1. Al substituting for Si at the coincidence interface of C54 TiSi2(001) with Si-terminated 3C-SiC(111), substituting on the most open Si site, one solute atom per 0.59 nm², matched at 3:7 surface cells, rotated by 10.7°, SiC strained by 1.6% and 1%, with a the shortest axis and c the longest: DFT-r2SCAN (remark: not checked against measurements; an idealized interface, with no sites tried inside the SiC) segregation energy from a substitutional site in bulk TiSi2 (negative if bound) -0.84 eV
2. C54 TiSi2 with Ru substituted on Si sites at the (011) twin boundary, one solute atom per 1.13 nm², with a the shortest axis and c the longest: DFT-r2SCAN (remark: not checked against measurements) segregation energy from a substitutional site in bulk TiSi2 (negative if bound) (most stable site) -0.61 eV